DFT results

Crystal, System, Functional, Remark, "Solute binding energy at the most stable site relative to a substitutional site in bulk Mo, negative if bound [eV]"
Sb at the Σ13 (431)[-111] symmetric tilt grain boundary in bcc Mo, one solute atom per 1.01 nm², GGA-PBEsol, the same calculation in r2SCAN missed its lab check, -0.78